First-principles data

When a C atom (in C12H29N3Ta; bonded to N and 3 C) of the adsorbed product of the step O-H* + Ta(NtBu)(NEt2)3 → O-Ta(NtBu)(NEt2)2* + HNEt2 on hydroxylated α-Al2O3(0001) slab carrying 15.3 bridging OH groups per square nanometer of surface (0.73 nm⁻² coverage) is calculated with r²SCAN ΔSCF on r²SCAN+rVV10 geometries (remark: not checked against measurements; the product may have lower forms), the core-level C 1s binding-energy shift (relative to C bonded to N and 3 C in gaseous Ta(NtBu)(NEt2)3) is -1.06 eV, the initial-state part of the C 1s shift (relative to C bonded to N and 3 C in gaseous Ta(NtBu)(NEt2)3) is -0.37 eV and the final-state (screening) part of the C 1s shift (relative to C bonded to N and 3 C in gaseous Ta(NtBu)(NEt2)3) is -0.69 eV.